Calculated properties

We ran GFN1-xTB (tight binding) on monoclinic Ge2 Si2 Sn1 (Cm, #8) (remark: without LO-TO splitting) and found that its highest zone-center phonon is 373 cm-1.
We ran PBEsol on tetragonal Ag1 Ca3 Sn2 (P4/mmm, #123) (remark: without LO-TO splitting) and found that its highest zone-center phonon is 187 cm-1.
When rhombohedral Cs3 S3 Sb1 (R3m, #160) is calculated with PET-MAD-S 1.6+D3(BJ) (machine-learned potential) (remark: without LO-TO splitting), the highest zone-center phonon is 328 cm-1.
We ran PBEsol on ScInAl2N4 (P2/m) (remark: without LO-TO splitting) and found that its highest zone-center phonon is 657 cm-1.